{"formula": "MoO2(acac)2 adsorbed on Mo(321)", "case": "acac: acetylacetonate", "xc": "rev-vdW-DF2", "remark": "some starts fell apart, so it may be short-lived", "shortest bond from adsorbate Mo to surface Mo [Å]": 2.62, "shortest bond from adsorbate H to surface Mo [Å]": 2.17, "shortest bond from adsorbate C to surface Mo [Å]": 2.27, "shortest bond from adsorbate O to surface Mo [Å]": 1.92, "longest C-C bond length within the adsorbate [Å]": 1.52, "longest Mo-O bond length within the adsorbate [Å]": 2.19}
{"formula": "Mo/N-terminated β-Mo2N(001) with adsorbed Mo(HF)NF3", "xc": "rev-vdW-DF2", "remark": "some starts fell apart, so it may be short-lived", "shortest bond from adsorbate Mo to surface Mo [Å]": 2.71, "shortest bond from adsorbate F to surface Mo [Å]": 2.09, "shortest bond from adsorbate N to surface Mo [Å]": 2.00, "longest Mo-F bond length within the adsorbate [Å]": 2.48, "F-H bond length within the adsorbate [Å]": 0.98, "Mo-N bond length within the adsorbate [Å]": 1.79}